Computed values

We ran HSE06 hybrid DFT on a (10-10) slab of YbNiAl (P-62m) (t_film = 11.4 Å) and found that its computed band-gap energy is 0.00 eV.

When Zn2ZrGe2 (Cmcm) is calculated with HISS, the computed band-gap energy is 0.00 eV.

When Y4In3GaAl8 (I4/mmm) is calculated with HSEsol, the computed band-gap energy is 0.00 eV.

When the (010) surface of ZrPdGe (P21/m) (5.9 Å film) is calculated with GGA-PBEsol, the computed band-gap energy is 0.00 eV.